Computed values

amorphous oxide of Ga and Zn in the atomic ratio 5:1, O atom (bonded to 3 Ga at 1.89 to 1.98 Å), melt-quench model no. 7, without defects; LAK on r2SCAN geometries (remark: such values missed their lab check; a learned potential made the glass); quadrupole coupling C_Q of ¹⁷O: 3.48 MHz
amorphous In-Ga-Zn oxide (In:Ga:Zn = 5:1:6), O atom (bonded to 1 In and 3 Zn; to 1 In and 2 Zn without the defect; 3.15 Å from the defect) at an O vacancy holding one H (charge -1; as H on metal; the missing O was bonded to 2 In and 2 Zn; nearest metals Zn at 1.8 Å, In at 1.9 Å, In at 1.9 Å, Zn at 2.5 Å and Zn at 3.1 Å); r2SCAN (remark: such values missed their lab check; a learned potential made the glass; the structure isn't a minimum in HSE06; metals trap two of the electrons, and in HSE06 such forms are almost never as stable as charge +1); quadrupole coupling C_Q of ¹⁷O: 4.36 MHz; field-gradient asymmetry η: 0.59
amorphous oxide of In and Zn in the atomic ratio 1:3, O atom (bonded to 1 In and 3 Zn; 3.18 Å from the defect) at interstitial H (charge -1; as H on metal; nearest metals Zn at 1.7 Å, In at 1.9 Å, Zn at 2.2 Å, In at 2.5 Å and Zn at 2.9 Å); LAK on r2SCAN geometries (remark: such values missed their lab check; a learned potential made the glass; usually not the lowest form at this charge); quadrupole coupling C_Q of ¹⁷O: 3.20 MHz
non-crystalline In–Ga–Zn oxide with [In]:[Ga]:[Zn] = 2:1:1, O atom (bonded to 3 In and 1 Ga; 3.41 Å from the defect) at an O vacancy with one H 3.4 Å away (charge -1; as H on metal; the missing O was bonded to 3 In and 1 Zn; the metals nearest to the vacant site are Ga at 1.6 Å, In at 1.7 Å, In at 2.4 Å, Zn at 3.0 Å and In at 3.6 Å); LAK on r2SCAN geometries (remark: such values missed their lab check; a learned potential made the glass; metals trap two of the electrons, and in HSE06 such forms are almost never as stable as charge +1); quadrupole coupling C_Q of ¹⁷O: 1.71 MHz
non-crystalline In–Ga–Zn oxide with [In]:[Ga]:[Zn] = 3:2:1, O atom (of a hydroxyl; neighbours Zn at 2.20 Å (which has 4 O), In at 2.24 Å (6 O), In at 2.26 Å (5 O); H at 0.968 Å; 0.97 Å from the defect) at interstitial H (charge -1; as a hydroxyl; nearest metals In at 2.6 Å, Zn at 2.6 Å, In at 2.7 Å, Ga at 2.8 Å and Ga at 3.0 Å); r2SCAN (remark: such values missed their lab check; a learned potential made the glass; it may ionize in a larger cell; metals trap two of the electrons, and in HSE06 such forms are almost never as stable as charge +1); quadrupole coupling C_Q of ¹⁷O: -7.07 MHz; field-gradient asymmetry η: 0.41
non-crystalline In–Ga–Zn oxide with [In]:[Ga]:[Zn] = 1:4:1, O atom (bonded to 1 In and 2 Ga; 3.35 Å from the defect) at interstitial H (charge +1; as a hydroxyl; nearest metals Ga at 2.3 Å, In at 2.8 Å, Ga at 3.0 Å, Zn at 3.1 Å and Ga at 3.2 Å); HSE06 on r2SCAN geometries (remark: such values missed their lab check; a learned potential made the glass; includes a lasting rearrangement of the glass); quadrupole coupling C_Q of ¹⁷O: 5.47 MHz
amorphous oxide of In and Ga in the atomic ratio 1:2, O atom (bonded to 4 Ga at 1.86 to 2.21 Å), melt-quench model no. 8, without defects; r2SCAN with semicore states (remark: such values missed their lab check; a learned potential made the glass); quadrupole coupling C_Q of ¹⁷O: 2.72 MHz
a-Ga2O3, O atom (bonded to 3 Ga at 1.80 to 1.96 Å), melt-quench model no. 6, without defects; r2SCAN with semicore states (remark: such values missed their lab check; a learned potential made the glass); quadrupole coupling C_Q of ¹⁷O: 4.81 MHz